Simulation summary

tellurantimony (Sb2Te3) by r2SCAN+rVV10 -> B0 31 GPa [measured: bulk modulus 44.8 GPa (single crystal)]
KNiO2 (C2/m) by DFT (r2SCAN) -> B0 42 GPa
MoSeS (P-3m1) by r2SCAN+rVV10 -> B0 51 GPa
Sr3As4O12I2 (P-3) by r2SCAN+rVV10 -> B0 48 GPa